compound & case & method & remark & result \\
\hline
Pca2₁ Hf₀.₅Zr₀.₅O₂ with 6.25% Y on cation sites and 3.12% F on anion sites & σ = 0, one Hf₁₅Zr₁₅Y₂O₆₂F₂ SQS supercell, coherent polarization reversal with polar/spacer layer exchange & r2SCAN meta-GGA & the same calculation in r2SCAN+rVV10 missed its lab check; real films switch at far lower fields & intrinsic coercive field for forward switching, from the steepest slope of the energy path 13.1 MV/cm; theoretical intrinsic coercivity from the steepest slope of the polarization-reversal path, backward 8.4 MV/cm \\
bare Ru(0001) & reaction [C4H9S]* + HfCpCl3 → Cl* + [C4H9S]Hf(C5H5)Cl2 (HfCpCl3 = trichloro(cyclopentadienyl)hafnium) at a full inhibitor layer of butanethiol (bound by BuSH → C4H9S* + ½ H2; 5.7 per nm²), less one molecule per cell,, 1.57 nm² cell, gas at 10 Pa & transition-state theory on r2SCAN+rVV10 & not checked against measurements; from a constrained structure, not a true saddle; with estimated vibrations & log10 of the frequency factor for reaction of the adsorbed molecule in s⁻¹ at 250 °C 12.0; log10 of the forward rate constant from the adsorbed state (s⁻¹) at 250 °C -1.3 \\
tetragonal GeO₂ & vacancy–H complex (V_Ge–Hᵢ), charge -2, spin 1/2, about Cs symmetry, nucleus: Ge with 6 O at 1.77 to 1.96 Å, 4.34 Å from the atom with the most spin & HSE06 hybrid DFT & - & ⁷³Ge NQCC (eQV_zz/h) 20.4 MHz; nuclear quadrupole coupling asymmetry η 0.88; integrated spin magnetization in the atom's Voronoi volume -0.001 electrons \\
amorphous In-Ga-Zn-O (In:Ga:Zn = 2:1:1) & In atom (bonded to 5 O at 2.05 to 2.18 Å), defect-free, melt-quenched sample 3 & HSE06 on r2SCAN geometries & such values missed their lab check, which had only other elements; a learned potential made the glass & C_Q(¹¹⁵In) -256 MHz \\
interstitial Tl in amorphous Pd₇₈Cu₆Si₁₆ & relaxed from the largest voids, site-averaged & r2SCAN meta-GGA & a learned potential made the glass & net Bader charge on Tl at the saddle point of the lowest-barrier jump 0.42 e; Bader volume of Tl at the saddle point of the lowest-barrier hop 17.8 Å3; local moment on the Tl atom at the top of the lowest migration barrier 0.0 μB; Tl nearest-neighbor distance in the transition state of the easiest hop 2.60 Å \\
bare W(110) surface & reaction Si2Cl6 → Si2Cl6* (between the inhibitors) at a full inhibitor layer of (dimethylamino)trimethylsilane (bound by SiMe3(NMe2) → SiC5H14N* + ½ H2; 2.0 per nm²), A = 1.48 nm², P = 10 Pa & transition-state theory on r2SCAN+rVV10 & not checked against measurements; from a constrained structure, not a true saddle; the inhibitors move aside, over an unknown barrier; the top may be a constrained point on the way into the layer; with estimated vibrations & log10 of the frequency factor for reaction of the adsorbed molecule in s⁻¹ at 400 °C 12.2; log10 of the forward rate constant from the adsorbed state (s⁻¹) at 400 °C 2.8 \\
3-layer stack of H-MoTe2 in AbA CaC AcA stacking & stacking sequence read from the bottom up, capital letters denote anions & DFT-LDA & not checked against measurements & calculated bandgap energy 0.81 eV \\
isolated system of one neutral ruthenium atom and one neutral tellurium atom & collision treated classically, repulsive wall only, lowest state found, as a function of relative translational energy & scalar-relativistic MP2 & not checked against measurements; far from CCSD(T), as second order isn't enough & transport cross-section σtr at E = 100 eV 5.34 Å² \\